Calculated properties

[PBE+D3(BJ)] orthorhombic palladium sulfide PdS2 (Pbca, no. 61), under biaxial strain of +0.8% in the (010) plane: d_max from Pd to its first coordination shell = 2.353 angstrom, perpendicular strain ε_⊥ along the (010) normal = -0.229 %
[PBE+D3(BJ)] monoclinic tantalum tungsten selenide TaWSe4 (C2/m, no. 12), (100) in-plane biaxial strain of +3%, no out-of-plane cell relaxation: strain energy per atom = 23.04 meV atom⁻¹, direction-averaged in-plane stress σ_ip (positive for tension) = 5.768 GPa
[PBE+D3(BJ)] monoclinic ordered MoS0.25Se1.25Te0.5 (Pm, no. 6), -2.25% [010] uniaxial strain, lateral dimensions fixed: m_e* = 0.52 m_0
[DFT (PBEsol)] orthorhombic hafnium titanium tungsten oxide Hf2TiWO8 (Pmmm, no. 47), uniaxially strained by +2.4% along [100]: atomic volume = 11.7 A^3/atom
[PET-OMat-S+D3(BJ) (machine-learned potential)] kesterite-type ZnCu2GeSe4: ΔH_f = -0.31 eV per atom
[DFT (r2SCAN)] Cu (Fm-3m): DOS within ~0.2 eV of E_F = 0.286 states/eV per atom, mean magnitude of the group velocity on the Fermi surface = 11.41 10⁵ m/s, isotropic shear modulus μ (Hill approximation) = 57.60 GPa, modulus of elasticity (Hill average) = 154.6 GPa, c11 = 201.1 GPa, c12 = 143.7 GPa; vs lab value: shear modulus = 45.5 GPa (polycrystal, 293 K), Young's modulus = 120 GPa (293 K, soft), C11 = 168 GPa (single crystal, 300 K), C12 = 125 GPa (fcc)
[DFT (PBE)] trigonal CoAg2Al intermetallic (P3m1, no. 156), ferromagnetic order: DOS within ~0.4 eV of E_F = 0.678 states/eV per atom, spin polarization P close to the Fermi level = -42.17 %, maximum atom-resolved spin moment = 1.238 μ_B
[DFT (LDA)] monoclinic ordered Sc0.5In0.5N (C2/m, no. 12) (remark: doubtful): harmonic average of the effective mass of holes over crystal directions = 0.585 m_0
[PET-OMat-S (machine-learned potential)] tetragonal ordered ZnMnAs0.5Sb0.5 (P4mm, no. 99): lowest optical phonon frequency at Γ (imaginary shown as negative) = 49.06 1/cm
[DFT (PBE)] tetragonal copper zinc titanium sulfide Cu2ZnTiS4 (I-4, no. 82): ΔH_f = -0.76 eV per atom
[EAM (force field)] AlCu (R-3m) (remark: without LO-TO splitting): ω_max(Γ) = 303 1/cm
[DFT (LDA)] MgHg3Zn4S8 (Pm): m_e* = 0.09 m_0
[DFT (LDA)] tetragonal HgZn2PBi (P4mm, no. 99): ΔH_f = 0.14 eV per atom
[SevenNet-0 (machine-learned potential)] trigonal CdSn2SeTe2 (P3m1, no. 156): ΔH_f = -0.37 eV per atom
[DFT (PBE)] Ba2CaWS6 (I4/m), -3% biaxial strain in the (001) plane: calculated E_g (direct) = 0.388 eV
[DFT (PBEsol)] MgP2SnS6, isolated sheet, strained +1.6% along both in-plane axes: harmonic average of the effective mass of holes over crystal directions = 0.768 m_0, strain energy per atom = 3.414 meV atom⁻¹, average in-plane stress σ_2D (+ tensile, − compressive) = 1.020 N/m